DFT results

| Formula | Space group | System | measured | Theory | Remark | Result |
|---|---|---|---|---|---|---|
| Ag2AlGaO2Se2 | Pm | - | - | PBE+D3(BJ) | - | DOS near EF (about ±0.4 eV) 0.234 states/eV per atom; mixing energy relative to AgAlOSe and AgGaOSe in the R3m structure 1.885 meV/atom |
| In (0001) surface | P63/mmc | 13.6-Å-thick slab | In (I4/mmm): mean surface energy 0.63 J/m² (generally measured just below melting point) | WC | doubtful: it includes the strain energy of another functional's geometry | γ_surf 0.45 J/m^2 |
| Sn4Se3S | Pm-3m | - | - | DFT-HSE06 | doubtful: it includes the strain energy of another functional's geometry | mixing energy relative to SnSe and SnS in the Fm-3m structure 10.42 meV/atom |
| NiAs-type VP (10-10) surface | - | 8.1-Å-thick slab | - | DFT-PBE | - | average nearest-neighbor distance 2.347 angstrom; vertical distance between the film's topmost and bottommost nuclei 7.342 angstrom; smallest interatomic separation 2.303 angstrom |
| TiNbC2 | R-3m | - | - | DFT-r2SCAN | - | length of lattice vector a 3.121 angstrom; cell length c 15.26 angstrom; density ρ 6.380 g/cm^3; average nearest-neighbor distance 2.197 angstrom; smallest interatomic separation 2.190 angstrom |
| Al2In2N3As | Pm | substitutional tellurium on the arsenic site, 1 of 4 replaced | - | DFT-PBE | - | theoretical HOMO-LUMO energy gap ΔEHL 0.000 eV |
| FeAsS | P21/c | - | - | DFT-PBEsol | - | smallest interatomic separation 2.163 angstrom |
| Zn3MgO4 | P-43m | - | - | DFT-PBE | - | density ρ 4.810 g/cm^3; average nearest-neighbor distance 1.991 angstrom; length of lattice vector a 4.614 angstrom; mean bond length at the Zn site for 4-fold coordination 2.002 angstrom; mean bond length at the Mg site for 4-fold coordination 1.984 angstrom |